Calculated properties

Nb2CN (space group P-3m1, trigonal), (10-10) surface plane, 7.8 Å film
functional: SevenNet-l3i5 (machine-learned potential)
γ_surf: 2.13 J/m2

K4NaCl5 (space group R-3m, rhombohedral), (11-20) surface plane, 6.6 Å film
functional: PBE
γ_surf: 0.26 J/m2

In2NP (space group P3m1), (11-20) surface, 5.7 Å film
functional: PBE
γ_surf: 0.58 J/m2

Ta (space group Im-3m), (110) surface, 18.8 Å film
functional: PBE
γ_surf: 2.36 J/m2
experimental value: Ta (bcc, Im-3m): mean surface energy = 2.8 J/m²